When the reaction As-Se + H2O → As-OH + H-Se of one molecule with one As-Se bond in amorphous As$_2$Se$_3$ network (at one 2.4 Å bond picked for a low transition state and for a low product, with the attacked As bonded to 3 Se, and the leaving Se to 2 As at an angle of 86° to the bond, with the molecule beside it, before it reacts) is calculated with r2SCAN+rVV10 (remark: a learned potential made the glass), the Bader charge of the attacked As is 0.83 e, the Bader charge of the leaving Se is -0.46 e, the Bader charge of the molecule's O is -1.24 e and the Bader charge of the transferred H is 0.62 e.